crystal & symmetry & theory & result \\
\hline
monoclinic ZrO$_{2}$ & - & r2SCAN meta-GGA & second-order elastic constant C$_{11}$ 320 GPa; second-order elastic constant C$_{12}$ 175 GPa; second-order elastic constant C$_{13}$ 88.1 GPa; second-order elastic constant C$_{22}$ 397 GPa; second-order elastic constant C$_{23}$ 165 GPa; second-order elastic constant C$_{33}$ 249 GPa \\
ErMnGe & Pnma & r2SCAN meta-GGA & second-order elastic constant C$_{11}$ 174 GPa; second-order elastic constant C$_{12}$ 55.1 GPa; second-order elastic constant C$_{13}$ 43.3 GPa; second-order elastic constant C$_{22}$ 161 GPa; second-order elastic constant C$_{23}$ 60.4 GPa; second-order elastic constant C$_{33}$ 127 GPa \\
La4Ga2Ge5 & P2/m & r2SCAN meta-GGA & second-order elastic constant C$_{46}$ -0.9 GPa \\
GaCo$_{4}$Fe$_{3}$ & #123 & r2SCAN meta-GGA & second-order elastic constant C$_{11}$ 382 GPa; second-order elastic constant C$_{12}$ 84.0 GPa; second-order elastic constant C$_{13}$ 154 GPa; second-order elastic constant C$_{33}$ 301 GPa; second-order elastic constant C$_{44}$ 151 GPa; second-order elastic constant C$_{66}$ 77.5 GPa \\
Cr$_{2}$Na$_{2}$O$_{7}$ & #2 & r2SCAN meta-GGA & second-order elastic constant C$_{45}$ -7.9 GPa; second-order elastic constant C$_{46}$ 0.4 GPa; second-order elastic constant C$_{56}$ 2.3 GPa \\
PdNi$_{8}$ & #139 & r2SCAN meta-GGA & second-order elastic constant C$_{11}$ 364 GPa; second-order elastic constant C$_{12}$ 105 GPa; second-order elastic constant C$_{13}$ 172 GPa; second-order elastic constant C$_{33}$ 300 GPa; second-order elastic constant C$_{44}$ 131 GPa; second-order elastic constant C$_{66}$ 65.2 GPa \\
Sc$_{6}$CP$_{2}$S$_{3}$ & #12 & r2SCAN meta-GGA & second-order elastic constant C$_{46}$ -6.8 GPa \\
SnTl$_{2}$CdPo$_{4}$ & #121 & r2SCAN+rVV10 & second-order elastic constant C$_{11}$ 36.4 GPa; second-order elastic constant C$_{12}$ 20.1 GPa; second-order elastic constant C$_{13}$ 18.2 GPa; second-order elastic constant C$_{33}$ 52.7 GPa; second-order elastic constant C$_{44}$ 16.3 GPa; second-order elastic constant C$_{66}$ 15.2 GPa \\